Calculated properties

TaNbRe (I4mm), (110) surface by DFT (PBEsol) → E_surf 3.08 J m⁻²
Ag2HgSiTe4 (I-4), temperature: 600, bands: hse06, carriers: holes, doping: 19 by strained cells' levels (r2SCAN, without spin-orbit coupling) → valence-band deformation potential 2.7 eV
Sr₃C₆F₅ (P6̄m2, hexagonal) by r2SCAN, from the optical spectrum → free-carrier plasma frequency ωp 3.47 eV
NiP2 (Pnnm) by DFT (r2SCAN) → r2SCAN electron-phonon resistivity at 300 K in the lowest-resistivity direction 15.42 μΩ·cm, ρ_max/ρ_min over crystal directions in r2SCAN 1.36, Ziman resistivity ρe-ph at T = 77 K (r²SCAN) 1.42 μΩ·cm, phonon-limited (1/ρ)(dρ/dT) at T = 300 K 0.429 % per K, Drude relaxation time at 300 K (r2SCAN) 41.3 fs, ħω_p (r²SCAN) 2.58 eV
K₂CdZnP₂ (Pmm2, orthorhombic) by hybrid DFT (HSE06) → calculated band gap 1.18 eV
Ti₄Nb₂GaAlH₂ (I4/mmm, tetragonal) by DFT (PBEsol) → ρ_calc 5.94 g/cm3, E_hull (compound itself excluded from the hull) 36 meV per atom, DOS at the Fermi level 0.85 per eV per atom
Ba₃SrZr₄O₁₂ (Cmcm, orthorhombic) by DFT (r2SCAN) → magnetization M 0.00 μ_B/atom
NiPd₄O₅ (P4₂/m, tetragonal) by r2SCAN+U → calculated smallest direct gap 0.65 eV
Ba₃Ga₂Ge₄ (I4₁/amd, tetragonal) by DFT (r2SCAN) → ΔEf -0.57 eV atom⁻¹
TaB2 (I41/amd) by DFT (r2SCAN) → ΔEf -0.67 eV atom⁻¹ [experiment: TaB2 (P6/mmm): formation enthalpy -50.2 kcal/mol]
Cu₂Ag₆Zn₃Si₂ (P4̄3m, cubic) by DFT (r2SCAN) → magnetization M 0.00 μ_B/atom
LiGa₂SbTe₂ (I4̄m2, tetragonal) by hybrid DFT (HSE06) → calculated smallest direct gap 1.12 eV
SnGe₇B₂₄(110) surface (Cm, monoclinic) by DFT (r2SCAN) (remark: may be polar) → E_surf 2.21 J m⁻²
Sc₃ZnO (Pm3̄m, cubic) by DFT (r2SCAN) → shear elastic modulus 83 GPa, Young modulus 199 GPa
LiAl₂PS₂ (I4̄m2, tetragonal) by first-order quasi-harmonic phonons in HSE06 (with r2SCAN's k-mesh correction) → vibrationally corrected HSE06 volume V at T = 300 K 20.20 Å³/atom, fraction of the positive contribution to thermal expansion canceled by modes with negative Grüneisen parameters at 300 K (HSE06) 16 %, HSE06 axial thermal expansivity along a at T = 300 K 3.8 10⁻⁶/K, HSE06 linear thermal expansivity parallel to b at T = 300 K 3.8 10⁻⁶/K, coefficient of linear thermal expansion αc along c at 300 K calculated with the HSE06 hybrid functional 14.2 10⁻⁶/K, HSE06 minimum directional coefficient of thermal expansion α_min at 300 K 3.8 10⁻⁶/K
CuMg4O5 (C2/m) by r2SCAN+U+rVV10 → ρ_calc 4.31 g/cm3
MgCd2Sb2 (P42/nmc) by r2SCAN+rVV10 → ρ_calc 5.48 g/cm3, E_hull (compound itself excluded from the hull) 17 meV per atom, cohesive energy Ec 2.20 eV atom⁻¹
Nb4SiSb2 (I4/mcm), (110) surface by DFT (r2SCAN) → E_vac − EF 4.80 eV
LaBO₃ (lanthanum orthoborate) (Pmma, orthorhombic) by DFT (r2SCAN) → ΔEf -3.30 eV atom⁻¹
BaB₆O₄N₄ (C2/c, monoclinic) by hybrid DFT (HSE06) → calculated band gap 5.99 eV
K3NaLuTaO6 (C2) by r2SCANh → calculated smallest direct gap 5.55 eV, ρ_calc 5.70 g/cm3
Mg₂PdAgGeSb (I2₁2₁2₁, orthorhombic) by r2SCAN+rVV10 → magnetization M 0.00 μ_B/atom
CaCu₃Se₃ (P6₃/mmc, hexagonal) by r2SCAN+rVV10 → magnetization M 0.00 μ_B/atom
SrYMgFeO₆ (Pc, monoclinic) by r2SCAN+U → B0 150 GPa